{"compound": "CsMg2GaSe4", "space_group": "I-42m, #121", "method": "DFT-LDA", "formation energy from the elements [eV atom⁻¹]": -0.94}
{"compound": "AlCoB", "space_group": "P4/nmm", "method": "RPA@r2SCAN", "formation energy from the elements [eV atom⁻¹]": -0.18}